HSE predicts that a sulfur substitutional on oxygen in La4Cu2O [I4/mmm] (1 in 5) has a N(E) within ~0.4 eV of E_F of 0.704 states/eV per atom. GGA-PBEsol gives ScZrSi [P31m] a N(E) within ~0.4 eV of E_F of 1.075 states/eV per atom. r²SCAN predicts that an iron substitutional on chromium in VCr4Al [F-43m] (1 in 16) has a N(E) within ~0.4 eV of E_F of 0.579 states/eV per atom. HSEsol predicts that a neutral vacant aluminum site (site 2 of 2) in ScAl2Si [I-4m2] (36-atom cell) has a N(E) within ~0.4 eV of E_F of 0.344 states/eV per atom. r²SCAN gives a selenium substitutional on phosphorus (4-fold site) in β-tungsten diphosphide (1 in 24) a N(E) within ~0.4 eV of E_F of 0.165 states/eV per atom. r2SCAN+SOC predicts that Au4AgZn2Al [R-3m] has a N(E) within ~0.4 eV of E_F of 0.253 states/eV per atom. GGA-PBEsol gives a ruthenium substitutional on iron (site 1 of 4) in Mn3Fe4 [R3m] (25% Ru) (remark: not the ground state; doubtful: the cells may be in different spin or electronic states, so their differences needn't come from the stated change) a N(E) within ~0.4 eV of E_F of 1.421 states/eV per atom. r2SCAN+rVV10 gives an aluminum substitutional on zinc in Cu4Zn3 [R-3] (8.33% Al) a N(E) within ~0.4 eV of E_F of 0.254 states/eV per atom. LDA predicts that As substituting for Si in Ti4AuSiN2 [P-6m2] (1 in 4) has a N(E) within ~0.4 eV of E_F of 0.576 states/eV per atom. GGA-PBEsol predicts that a bismuth substitutional on tin (site 1 of 3) in PdSn5 [Fmmm] (1 in 20) has a N(E) within ~0.4 eV of E_F of 0.440 states/eV per atom. rVV10 gives an antimony substitutional on sulfur in 1T-vanadium disulfide (1 in 18) a N(E) within ~0.4 eV of E_F of 0.632 states/eV per atom, a spin polarization near the Fermi level of 1.81 % and a largest single-site spin moment (m_max) of 0.898 Bohr magnetons. GGA-PBEsol gives Zr2TiN3 [P-62c] a N(E) within ~0.4 eV of E_F of 0.571 states/eV per atom and a ΔE_mix vs. P-62m TiN and P-62m ZrN of 49.18 meV per atom.